An In atom (bonded to 5 O; 2.56 Å from the defect) at an O vacancy (charge +2; the missing O was bonded to 3 In; nearest metals In at 2.2 Å, In at 2.3 Å, In at 2.6 Å, Ga at 3.3 Å and Zn at 3.7 Å) in InGaZnO4 (amorphous, low density, 4.75 g/cm³) was studied in LAK on r²SCAN geometries (remark: such values missed their lab check, which had only other elements; a learned potential made the glass; includes a lasting rearrangement of the glass), where its nuclear quadrupole interaction constant C_Q(¹¹⁵In) equals 351 MHz.